DFT results

When Zn4O3S [I-42m] (+1.6% uniaxial strain along [110]) is calculated with r²SCAN, the orientationally averaged effective hole mass (harmonic average) is 0.474 m₀, the strain energy E_s is 1.212 meV/atom and the uniaxial stress σ (positive in tension) is 1.793 GPa. We ran PBEsol on Li2AuTaSe2S2 [Fmm2, #42] (remark: doubtful) and found that its orientationally averaged effective hole mass (harmonic average) is 1.110 m₀. When C20H17N3O3 [P1, #1] (under an applied pressure of 1 GPa) is calculated with rVV10 (remark: doubtful), the conduction-band effective mass is 4.30 m₀. We ran r2SCAN+rVV10 on Co4RhNi [P-6m2, #187] and found that its bulk elastic modulus is 239 GPa. We ran MS-PBEl on Cu3Ag [Pmmn] (remark: doubtful: it includes the strain energy of another functional's geometry) and found that its formation energy from the elements is 0.09 eV atom⁻¹. When K4NiP2 [R-3m, #166] is calculated with PET-OMat-S (machine-learned potential) (remark: not the ground state), the average volume per atom is 33.5 Å^3/atom. When Mg3ScTe4 [Cmmm, #65] is calculated with HSE06, the calculated E_gap is 0.00 eV. When Cr3Co [Pm-3n, #223] (uniaxial strain ε = -1.6% along [001]) is calculated with PBEsol, the strain energy E_s is 3.948 meV/atom and the uniaxial stress σ (positive in tension) is -7.286 GPa. When Pd3Ni3Ag2AuSn6 [R3, #146] is calculated with PBEsol, the average volume per atom is 17.7 Å^3/atom. We ran LDA on Mg2SnTe3 [P-3m1] and found that its formation energy from the elements is -0.64 eV atom⁻¹. When 2H-ScCuO2 is calculated with DD-r2SCANH, the calculated E_gap is 4.00 eV. When ScCuO2 (phase not stated) is measured, the optical gap is 3.3 eV. When Sc6Zn5In [Cmmm, #65] is calculated with N12, the formation energy from the elements is -0.33 eV atom⁻¹.